First-principles data

Crystal & Space group & System & Functional & Result \\
\hline
orthorhombic Si2CN4 & Aea2 & biaxial ε∥ = -1%, (001) plane & r2SCAN & longest distance from Si to its first shell of neighbours 1.721 Å; strain normal to the (001) plane 0.265 % \\
orthorhombic Cu2SiS3 & Cmc21 & uniaxial [100] strain of -2% & r2SCAN & longest distance from Si to its first shell of neighbours 2.247 Å; mean transverse strain 0.569 % \\
monoclinic Mg3ZnSi2O8 & Cm & uniaxial [001] strain of +2% & HSE06 & longest distance from Si to its first shell of neighbours 1.869 Å; mean transverse strain -0.485 % \\
orthorhombic GeSi3 & Cmcm & - & r2SCAN & longest distance from Si to its first shell of neighbours 2.404 Å \\